Crystal; System; Theory; Remark; Result
amorphous SiO₂ surface with a coverage of 4.1 OH/nm²; "etch step (*O)2SiF2 + COF2(g) → (*O)SiF3 + *OCOF (COF2 breaking the Si-O back bond; once the site has reacted with 1 HF), at the Si that starts bonded to F at 1.57, F at 1.58, O at 1.59 and O at 1.61 Å, whose 1.61 Å bond breaks, 1.45 nm² cell"; r2SCAN+rVV10; "one patch of a glass that a learned potential made; one site of one small amorphous model; the surface is metastable, as it has a lower form"; "length of the newly formed Si–F bond in the product 1.57 Å; length of the newly formed O–C bond in the product 1.32 Å"
β-Si₃N₄(0001) slab covered with 6.0 F/nm² and 6.0 NH/nm²; etch step (*N)2(*NH)SiF + CH3F(g) → (*N)2SiF2 + *NH(CH3) (CH3F breaking the Si-N back bond (to *NH)), 1.50 nm² cell; r2SCAN+rVV10; -; "length of the newly formed Si–F bond in the product 1.60 Å; length of the newly formed N–C bond in the product 1.49 Å"
(2×1) Si(100) with H on every dimer atom, one each; etch step (*Si)2(*SiH)SiF + HF(g) + HF(g) → (*Si)(*SiH)SiF2 + *SiH + HF(g) (HF breaking the Si-Si back bond, with a second HF as the proton's relay), 1.18 nm² cell; r2SCAN+rVV10; -; "length of the newly formed Si-F bond in the product 1.60 Å; length of the newly formed Si-H bond in the product 1.49 Å"